Computed values

r²SCAN predicts that C12H13F3N2O4 in P2_1, no. 4 has a r2SCAN gap without SOC of 4.61 eV.
r²SCAN predicts that CsAs2S4 in P-1, no. 2 has a r2SCAN gap without SOC of 1.98 eV.
r²SCAN gives RbPaGeO5 in C2/c a r2SCAN gap without SOC of 3.60 eV.
r²SCAN gives K2AgSrCl5 in Cmc21 a r2SCAN gap without SOC of 3.60 eV.
r²SCAN gives Sr2Ag2TeSeF2 in P4mm, no. 99 a r2SCAN gap without SOC of 1.51 eV.
r²SCAN predicts that Ba2Ca(BO3)2 in C2/m, no. 12 has a r2SCAN gap without SOC of 4.81 eV.
r²SCAN predicts that ordered LiTlSe1.5S0.5 in C2, no. 5 has a r2SCAN gap without SOC of 1.23 eV.
r²SCAN predicts that La2Si4CN6 in Pnma has a r2SCAN gap without SOC of 2.74 eV.
r²SCAN predicts that NaTl3(SeO4)2 in P-3m1 has a r2SCAN gap without SOC of 3.84 eV.
r²SCAN predicts that RbK2AcF6 in C2/m has a r2SCAN gap without SOC of 6.15 eV.
r²SCAN predicts that Rb2B2S5 in Pnma has a r2SCAN gap without SOC of 3.08 eV.
r²SCAN predicts that CsScF4 in Cmcm, no. 63 has a r2SCAN gap without SOC of 6.68 eV.
r²SCAN gives C10H7Cu3I2N2S in C2/m a r2SCAN gap without SOC of 1.52 eV.
r²SCAN predicts that K7CaLu2B15O30 in R32 has a r2SCAN gap without SOC of 4.94 eV.
r²SCAN predicts that NaY(BH4)4 (sodium yttrium borohydride) in C222_1, no. 20 has a r2SCAN gap without SOC of 6.40 eV.
r²SCAN gives RbK2YF6 in P2_1/c, no. 14 a r2SCAN gap without SOC of 7.16 eV.
r²SCAN gives beta-SeO2 in Pmc21 a r2SCAN gap without SOC of 4.17 eV.
r²SCAN predicts that C22H14Cl2O in Pc, no. 7 has a r2SCAN gap without SOC of 2.02 eV.
r²SCAN gives CaCuScSe3 in Cmcm, no. 63 a r2SCAN gap without SOC of 0.93 eV.
r²SCAN predicts that K2BaSbH in P4/mmm, no. 123 has a r2SCAN gap without SOC of 0.88 eV.
r²SCAN gives Cs2TlAsF6 in Fm-3m, no. 225 a r2SCAN gap without SOC of 2.83 eV.
r²SCAN predicts that K2TeO2F4 in I4/m, no. 87 has a r2SCAN gap without SOC of 4.17 eV.
r²SCAN gives C7H6N4 in P2_1/c, no. 14 a r2SCAN gap without SOC of 3.42 eV.
r²SCAN gives NaSCN (sodium thiocyanate) in Pnma, no. 62 a r2SCAN gap without SOC of 4.58 eV.
r²SCAN predicts that C11H22N2S4 in P2_1, no. 4 has a r2SCAN gap without SOC of 3.24 eV.
r²SCAN gives Ba4TiP4 in P-43n a r2SCAN gap without SOC of 1.31 eV.
r²SCAN gives Rb3YCl6 in C2/c, no. 15 a r2SCAN gap without SOC of 5.53 eV.
r²SCAN gives CsRh5S8 in C2/m, no. 12 a r2SCAN gap without SOC of 0.64 eV.
r²SCAN predicts that Sr3BiAs in Pmmn, no. 59 has a r2SCAN gap without SOC of 1.10 eV.
r²SCAN predicts that Li2MgPt2O6 in C2/m, no. 12 has a r2SCAN gap without SOC of 2.43 eV.
In experiments on Lu2O3 (Ia-3), the band gap is 5.5 eV. r²SCAN gives A-type lutetium oxide in P-3m1, no. 164 a r2SCAN gap without SOC of 4.52 eV.
r²SCAN predicts that Li3BO3 in P21/c has a r2SCAN gap without SOC of 6.13 eV.